Computed values

Calculations on the reaction Si-N + H2 → Si-H + H-N of one molecule with one Si-N bond in amorphous silicon nitride with excess silicon and 13 at.% incorporated H (SiN:H, simulated as Si$_{52}$N$_{56}$H$_{16}$) (product, from one representative scissile bond (1.75 Å) with the attacked Si centre bound to 4 N and the leaving-group N bound to 3 Si at 125° and 127° to the scissile bond) with r2SCAN+rVV10 (remark: the glass is a bond-switching model) yield a net atomic charge on the attacked Si (Bader) of 3.00 e, a Bader charge on the leaving N atom of -1.97 e, a Bader charge of the molecule-derived attacking H of -0.69 e and an atoms-in-molecules (AIM) net charge of the transferred hydrogen of 0.44 e.

Calculations on the gas-phase dissociative electron attachment e⁻ + GeEtCl2 → GeCl2 + C2H5⁻ with CCSD(T)//ωB97X-D3(BJ) (remark: not checked against measurements) yield a reaction threshold energy from thermochemistry at 0 K of 1.41 eV.

With B2GP-PLYP-D3(BJ)//ωB97X-D3(BJ), we obtain for gaseous SiH2FCl (name: chlorofluorosilane) (remark: the ion is at best metastable) an electron affinity (adiabatic) of -0.23 eV.

Calculations on AlEt3 adsorbed on β-Si3N4(0001) with 6.0 F and 6.0 NH per nm² (adsorbed without dissociation, 0.67/nm²) with r2SCAN+rVV10 (remark: at best metastable, as a reacted form is lower in r2SCAN+rVV10) yield a shortest bond length between an Al atom of the adsorbate and an F atom of the surface of 2.12 Å and a largest change in aluminum-carbon bond length on adsorption of 0.012 Å.

With transition-state theory on r2SCAN+rVV10, we obtain for Si2Cl6 adsorbed on a full inhibitor layer of butanethiol (bound by BuSH → C4H9S* + ½ H2; 6.1 per nm²), less one molecule per cell, on bare Cu(111) surface (1.48 nm² surface unit cell, gas-phase pressure of 10 Pa) (remark: not checked against measurements; with estimated vibrations) a log10 of the fractional coverage of physisorbed or chemisorbed intact molecules in equilibrium with the gas at 400 °C, not counting reactions of -9.6.

With r2SCAN+rVV10, we obtain for Ta on Mo's site in free-standing monolayer MoS2 (2H) under 4% biaxial tension (remark: not checked against measurements) a formation energy in the neutral charge state with bulk bcc Ta and bcc Mo as references of -1.00 eV.

Calculations on Br-atom loss on electron ionization of gaseous CrBr$_4$ (products: CrBr$_3$⁺ + Br + 2 e⁻) with r2SCAN-D4//ωB97X-D3(BJ) (remark: not checked against measurements; the double hybrid and the other functionals disagree; a ground state's spin is unsure) yield a reaction threshold energy from thermochemistry at 0 K of 11.69 eV.

With r2SCAN+rVV10, we obtain for XeF$_2$ adsorbed on AlN(0001) with NH$_2$ on 3/4 of the top Al atoms and NH$_3$ on the remaining 1/4 (adsorbed without dissociation, 1.00/nm²) (remark: the slab has an unscreened polarization field; at best metastable, as a reacted form is lower in r2SCAN+rVV10) a Q$_{Bader}$(adsorbate), net of -0.02 e and an adsorption-induced vacuum level shift of 0.09 eV.